First-principles data

| Compound | Symmetry | System | Method | Result | experiment |
|---|---|---|---|---|---|
| Mg3Sc2O6 | R3m | - | SevenNet-l3i5 (machine-learned potential) | bulk modulus B_0 134 GPa | - |
| C4 Hf5 O1 | R-3m, no. 166 | - | r2SCAN+D3(BJ) | mean atomic volume 12 Å³/atom | - |
| alpha-PbO2-type SnO2 | Pbcn | - | DFT (PBEsol) | electron effective mass 0.17 m0 | SnO2 (P42/mnm): electron mass = 0.3 m_e (density-of-states) |
| CH7P7O4 | Pc, no. 7 | at 3 GPa | rVV10 | calculated min. direct gap 1.357 eV | - |